Calculated properties

| formula | space group | case | method | remark | change in the work function from the clean surface's [eV] |
|---|---|---|---|---|---|
| Ru | P63/mmc | solute Ag on the (0001) surface, unreconstructed, with the B step (close-packed, with a triangular microfacet), on the vicinal (01-19) surface with terraces 10.5 Å wide on average, between A and B steps in turn, one Ag per 8.1 Å of step, with Ag in place of a top-layer Ru atom in the terrace's middle | DFT (PBEsol) | converged only to about 0.04 eV | 0.00 |